Computed values

r2SCAN predicts that the (0001) surface plane of hexagonal LaPt$_{3}$Al$_{2}$ [P6/mmm, no. 191] (top layer 3 Pt, then LaAl$_{2}$) has an electron work function of 4.69 eV.
r2SCAN with HSE06 band edges predicts that N at the O position (N$_\text{O}$) in monoclinic Sr$_{2}$Ti$_{3}$O$_{8}$ [C2/m, no. 12] (Wyckoff site 4i, x = 0.09, y = 0, z = 0.4) has a zero-phonon line energy E$_{ZPL}$ for capture of an electron by the defect with charge 0 of 3.02 eV, a lattice reorganization energy λ (e⁻ capture, initial q = 0) of 1.30 eV, a mean phonon energy of the q → q − 1 electron-capture transition with q = 0 of 63 meV, a HR factor S, lower limit (e⁻ capture, charge state 0) of 20.5, a classical barrier height E$_{b}$ for radiationless electron capture at defect charge 0 of 0.58 eV and an emission peak energy for radiative electron capture in charge state 0 of 1.73 eV.